First-principles data

HfZrTi2Mn8 (space group R3m) | r2SCAN meta-GGA | compression modulus 66 GPa